Calculated properties

Calculations on an O atom (neighbours Zn at 1.82 Å (which has 3 O), Ga at 1.88 Å (4 O), Zn at 1.90 Å (4 O); 2.99 Å from the defect) at an O vacancy (charge 0; the missing O was bonded to 2 Ga and 1 Zn; nearest metals Ga at 1.6 Å, Ga at 1.7 Å, Zn at 2.6 Å, Ga at 3.3 Å and Zn at 3.5 Å) in amorphous InGaZnO4 with a low mass density of 5.24 g cm⁻³ with LAK on r2SCAN geometries (remark: such values missed their lab check; a learned potential made the glass) yield a nuclear quadrupole coupling constant C_Q of ¹⁷O of 5.33 MHz and a quadrupole asymmetry parameter η of 0.34.